We ran r2SCAN+rVV10 on rock salt ZnO with Na on 4.17% of the cation sites and Al on 4.17% of the cation sites (stress-free, one quasi-random Zn44Na2Al2O48 cell) and found that its effective coordination number of O is 5.8 and its mean bond distance of O to its bonded neighbours is 2.115 Å.

When P on O's site in bixbyite In2O3 (Ia-3) (charge +2, spin 1/2, about C1 symmetry, nucleus: P with 1 O at 1.61 Å and 3 In at 2.36 to 2.74 Å, part of the defect and with the most spin) is calculated with DFT-HSE06 (remark: this charge is never the stable one; the isotropic part lacks core polarization), the smallest-magnitude principal value of the ³¹P hyperfine tensor is -129 MHz, the intermediate-magnitude principal value of the ³¹P hyperfine tensor is -146 MHz and the ³¹P principal hyperfine coupling constant (largest in magnitude) is 535 MHz.